We ran transition-state theory on optB88-vdW//r²SCAN+rVV10 on the reaction O-H* + MoO2Cl2 → O-MoO2Cl* + HCl at a full inhibitor layer of hexamethyldisilazane (bound by SiMe3(NHSiMe3) + H* → SiC3H9* + SiC3H11N; 2.8 per nm²) on a-SiO2 (4.1 OH/nm²) (1.45 nm² cell, gas at 10 Pa) (remark: not checked against measurements; one patch of a glass that a learned potential made; the slab has a lower form; with estimated vibrations) and found that its log10 of the site-normalised net rate (s⁻¹) at 250 °C, parallel reactions not considered is -7.8, its log10 of the site-normalised net rate (s⁻¹) at 400 °C, parallel reactions not considered is -6.3 and its log10 of the site-normalised net rate (s⁻¹) at 550 °C, parallel reactions not considered is -5.4.
When the reaction N-H* + RuCpEt(CO)2 → N-Ru(C5H5)(CO)2* + C2H6 (RuCpEt(CO)2 = dicarbonyl(cyclopentadienyl)(ethyl)ruthenium) on a-Si3N4 slab terminated by NH2 (4.3 nm⁻²) and NH (4.3 nm⁻²) (1.16 nm² cell, gas at 10 Pa) is calculated with transition-state theory on HSE06-D3(BJ)//r²SCAN+rVV10 (remark: r2SCAN+rVV10 missed its lab check on sticking probabilities; its edge-sharing tetrahedra may be unusually reactive; one patch of a glass that a learned potential made; the slab has a lower form; with estimated vibrations), the log10 of the site-normalised net rate (s⁻¹) at 150 °C, parallel reactions not considered is -19.5, the log10 of the site-normalised net rate (s⁻¹) at 250 °C, parallel reactions not considered is -16.3, the log10 of the site-normalised net rate (s⁻¹) at 350 °C, parallel reactions not considered is -14.1 and the log10 of the site-normalised net rate (s⁻¹) at 450 °C, parallel reactions not considered is -12.5.